N2* → 2 N* on NH-precovered Ir(211) (9.1 NH/nm²), simulation cell of 1.09 nm² in the surface plane / RPBE//rev-vdW-DF2 (remark: the barrier may be too high, as the path starts above the reactants' lowest state) / reverse Ea relative to isolated adsorbed products 1.17 eV / transition-state energy relative to the gas-phase reactant 3.26 eV / ΔEa,app (covered − clean), with gas-phase reference states 1.86 eV
surface step Rh(cyclo[CCH2CH2CHCHCH2CH2CH])* → Rh* + cyclo[CCH2CH2CHCHCH2CH2CH]* on O-precovered Rh(211) (15.0 O nm⁻²), simulation cell of 1.07 nm² in the surface plane / RPBE//rev-vdW-DF2 (remark: the surface itself rearranges; the layer rearranges into a higher form than its reference, and a lower one may exist; the search may have missed a lower arrangement of the layer; a lower path may have been missed; only an estimate, as no saddle converged) / reverse Ea relative to isolated adsorbed products 1.20 eV
dissociation of adsorbed SiH4 into adsorbed SiH3 and H on the Nb-covered, Si-terminated NbSi2(10-12) surface (16.9 Nb nm⁻²), simulation cell of 1.53 nm² in the surface plane / RPBE//rev-vdW-DF2 (remark: the surface itself rearranges; the layer rearranges into a lower form than its reference; an adsorbed state may be short-lived; counts from the reactant's rearranged layer; the layer is metastable) / reverse Ea relative to isolated adsorbed products 0.70 eV
reaction SiH2I2* → SiHI2* + H* on Ni-terminated δ-Ni2Si(100) (axes b < a < c) precovered with 2.9 PF3 per nm², simulation cell of 1.05 nm² in the surface plane / RPBE//rev-vdW-DF2 (remark: the layer rearranges into a higher form than its reference, and a lower one may exist; the top lies below the separated reactants or products) / reverse Ea relative to isolated adsorbed products 0.10 eV / transition-state energy relative to the gas-phase reactant -0.70 eV / ΔEa,app (covered − clean), with gas-phase reference states 0.72 eV